ScZrTaO6 in P42nm, under biaxial strain of +2.4% in the (001) plane | r2SCAN | atomic volume 12.6 Å³/atom
Zr4P2Se3S in Pm, -0.75% uniaxial strain parallel to [100] | rVV10 | atomic volume 22.4 Å³/atom
lithium nitrate (LiNO3) in R32 | HSE06 | atomic volume 10.3 Å³/atom
HfAu4Zn in P-1 | PET-OMat-S (machine-learned potential) | atomic volume 17.9 Å³/atom